DFT results

r2SCAN+rVV10 gives C₂₀H₂₄CuN₂O₄ (P1̄, #2) an effective density of states in the valence band at 300 K of 4.8e+20 cm^-3, a ΔE to next VB (same spin) of 1.12 eV and an energy separation between the spin-up and spin-down valence-band maxima of 0.92 eV. r2SCAN+U+rVV10 gives RbTl2TiCl6 (P-1) an effective density of states in the valence band at 300 K of 1.6e+20 cm^-3, a ΔE to next VB (same spin) of 1.47 eV and an energy separation between the spin-up and spin-down valence-band maxima of 1.46 eV. r²SCAN predicts that trippkeite (copper(II) metaarsenite) has an effective density of states in the valence band at 300 K of 6.1e+20 cm^-3, a ΔE to next VB (same spin) of 0.00 eV and an energy separation between the spin-up and spin-down valence-band maxima of 0.05 eV. r2SCAN+rVV10 gives RbPtH₂Cl₈ (P1̄, #2) an effective density of states in the valence band at 300 K of 4e+20 cm^-3, a ΔE to next VB (same spin) of 0.00 eV and an energy separation between the spin-up and spin-down valence-band maxima of 0.01 eV. r2SCAN+U predicts that NaNi3O6 (C2/m) has an effective density of states in the valence band at 300 K of 1.8e+21 cm^-3, a ΔE to next VB (same spin) of 0.96 eV and an energy separation between the spin-up and spin-down valence-band maxima of 0.87 eV. r²SCAN gives Li₃Y₂MnS₆ (P1̄, #2) an effective density of states in the valence band at 300 K of 6.8e+19 cm^-3, a ΔE to next VB (same spin) of 0.68 eV and an energy separation between the spin-up and spin-down valence-band maxima of 0.54 eV. r2SCAN+U predicts that NaTl₂CrF₆ (Fm3̄m, #225) has an effective density of states in the valence band at 300 K of 4.2e+20 cm^-3, a ΔE to next VB (same spin) of 0.00 eV and an energy separation between the spin-up and spin-down valence-band maxima of 0.84 eV. r2SCAN+U+rVV10 gives CoOF₃ (C2/m, #12) an effective density of states in the valence band at 300 K of 2e+21 cm^-3 and a ΔE to next VB (same spin) of 0.02 eV. r²SCAN predicts that BaPuO₄ (Pbcm, #57) has an effective density of states in the valence band at 300 K of 9.3e+20 cm^-3, a ΔE to next VB (same spin) of 0.00 eV and an energy separation between the spin-up and spin-down valence-band maxima of 0.98 eV. r²SCAN gives Sr₄Ce₃PuN₈ (R3̄m, #166) an effective density of states in the valence band at 300 K of 2.7e+19 cm^-3, a ΔE to next VB (same spin) of 0.05 eV and an energy separation between the spin-up and spin-down valence-band maxima of 0.64 eV. r2SCAN+U gives PbMnO(BO3) (Pnma) an effective density of states in the valence band at 300 K of 2.4e+19 cm^-3, a ΔE to next VB (same spin) of 0.64 eV and an energy separation between the spin-up and spin-down valence-band maxima of 1.43 eV. r²SCAN gives CsHgPd₂F₈ (P1̄, #2) an effective density of states in the valence band at 300 K of 4.2e+20 cm^-3, a ΔE to next VB (same spin) of 0.32 eV and an energy separation between the spin-up and spin-down valence-band maxima of 0.46 eV. r2SCAN+U predicts that ZnMnF₆ (R3̄, #148) has an effective density of states in the valence band at 300 K of 9.8e+20 cm^-3, a ΔE to next VB (same spin) of 0.00 eV and an energy separation between the spin-up and spin-down valence-band maxima of 0.08 eV. r2SCAN+U gives Ba₃GdFe₂O₉ (P3m1, #156) an effective density of states in the valence band at 300 K of 3.3e+20 cm^-3, a ΔE to next VB (same spin) of 0.06 eV and an energy separation between the spin-up and spin-down valence-band maxima of 0.71 eV. r2SCAN+U+rVV10 predicts that RbMgVI6 (C2) has an effective density of states in the valence band at 300 K of 8.4e+19 cm^-3, a ΔE to next VB (same spin) of 0.09 eV and an energy separation between the spin-up and spin-down valence-band maxima of 0.12 eV. r2SCAN+U gives MnSnMoO₆ (P4₂nm, #102) an effective density of states in the valence band at 300 K of 5.3e+20 cm^-3, a ΔE to next VB (same spin) of 0.00 eV and an energy separation between the spin-up and spin-down valence-band maxima of 0.92 eV.